DFT results

With HSE06, we obtain for the F–Sc complex (F_O–Sc_Hf) in orthorhombic hafnium dioxide (HfO2) [Pca21, #29] (charge -1, spin 1/2, on the O site with 3 Hf at a mean 2.10 Å, about C1 symmetry, nucleus: Hf with 7 O at 2.04 to 2.26 Å, 5.93 Å from the atom with the most spin) (remark: this charge is never the stable one; the electron may be partly the host's own) a site spin magnetisation (Voronoi-cell integration) of 0.004 electrons and a d contribution to the site's PAW-sphere spin magnetisation of 0.003 electrons.